{"formula": "perovskite polymorph of KTaO3", "case": "R-3m phase, (111) film, biaxial strain of -2%, a ≤ b ≤ c in pseudocubic notation", "xc": "DFT-LDA", "remark": "the same calculation in PBEsol on the r2SCAN+rVV10 structure missed its lab check", "optical permittivity along a": 5.44, "optical permittivity along b": 5.44, "optical permittivity along c": 5.44}
{"formula": "Si2N2O", "sg": "Cmc21", "case": "Bi on Si's site, net spin 0 μB at charge -1 and 1 μB at charge -2", "xc": "HISS", "remark": "it has rearranged away from the named sites; one charge is never the lowest (negative U); such values missed their lab check", "relaxation energy (charge -1, from the geometry of charge -2) [eV]": 1.37, "Huang Rhys factor (charge -1, from the geometry of charge -2)": 62, "effective phonon energy (charge -1, along the -1/-2 configuration coordinate) [meV]": 19, "relaxation energy (charge -2, from the geometry of charge -1) [eV]": 1.36, "Huang Rhys factor (charge -2, from the geometry of charge -1)": 81, "effective phonon energy (charge -2, along the -1/-2 configuration coordinate) [meV]": 14}